First-principles data

Ti24Li11N36 (space group Cmmm, orthorhombic)
functional: DFT-r2SCAN
volume per atom: 9 Å3/atom

CdCuLiSiSe4 (space group I-4, tetragonal)
functional: HSEsol
volume per atom: 23 Å3/atom

half-Heusler RuHfSb (111)
functional: DFT-r2SCAN
surface formation energy: 1.5 J/m^2

Mo3VCuS8 (space group R3m, rhombohedral)
functional: DFT-r2SCAN
mass density: 4.79 g/cm3
energy relative to the most stable decomposition products: 104 meV atom⁻¹
E_coh: 4.63 eV/atom

In2PdNa (space group Fm-3m, cubic)
functional: DFT-r2SCAN
mass density: 7.59 g/cm3
energy relative to the most stable decomposition products: 106 meV atom⁻¹
E_coh: 2.82 eV/atom
DOS at the Fermi level: 0.29 per eV per atom

NiTaB2 (space group Cmcm, orthorhombic)
functional: DFT-PBEsol
mass density: 11.63 g/cm3
energy relative to the most stable decomposition products: 40 meV atom⁻¹
DOS at the Fermi level: 0.59 per eV per atom
experiment: NiTaB2 (phase not stated): density 10.1 g/cm³

V2Y5O12 (1-11) (space group P-1, triclinic)
functional: r2SCAN+U
surface formation energy: 1.0 J/m^2

MnP-type tungsten phosphide (space group Pnma, orthorhombic)
functional: the RPA on two polymorphs (on r2SCAN's orbitals)
RPA total-energy difference with respect to the other phase (positive if this one is higher): 26 meV atom⁻¹

Al14Ca11O32 (space group C2, monoclinic)
functional: an estimate of Ce³⁺'s light (r2SCAN+U ΔSCF and a learned potential's force constants)
Ce(III) luminescence Stokes shift (est.): 0.88 eV
estimated PL linewidth of each Ce(III) doublet component at T = 300 K: 400 meV

ordered BeSe0.25S0.75 (space group P-43m, cubic)
functional: r2SCAN+rVV10
calculated smallest direct band-gap energy E_g,dir: 3.04 eV

Cs2GeAs2 (space group Ibam, orthorhombic)
functional: rev-vdW-DF2
enthalpy of formation: -0.5 eV/atom

Bi2Gd4O9 (space group P-3m1, trigonal)
functional: DFT-r2SCAN
enthalpy of formation: -2.8 eV/atom